ZrS$_2$ (space group P6$_3$mc), uniaxial [11$\bar{2}$0] strain of +2% by HSE06+D3 => c-axis length 12.05 Å, density ρ 3.628 g cm⁻³, average nearest-neighbor distance 2.550 Å, smallest first-neighbour distance of zirconium 2.550 Å, longest Zr–neighbour distance in the first coordination sphere 2.569 Å, mean transverse strain ε$_{trans}$ -0.381 % [measured: unstrained ZrS2 (P-3m1): density 3.82 g/cm³ (pycnometry)]
Y$_2$O$_2$Te (space group I4/mmm), uniaxial [100] strain of -0.8% by HSE06 => c-axis length 12.47 Å, density ρ 5.913 g cm⁻³, average nearest-neighbor distance 2.464 Å, smallest first-neighbour distance of oxygen 2.224 Å, longest O–neighbour distance in the first coordination sphere 2.234 Å, mean transverse strain ε$_{trans}$ 0.170 %